Within r2SCAN meta-GGA, As replacing Ga near the interface between an Al2O3 overlayer and In0.5Ga0.5As(110) (In0.5Ga0.5As side of interface 2, 5.0 Å in, lower In0.5Ga0.5As (110) face against Al2O3, 4 As first neighbours) (remark: one site in one model; one charge is only metastable; the same calculation in HSE06 missed its lab check) is found to have an E_t − E_v (+2/+1), In0.5Ga0.5As of -0.14 eV.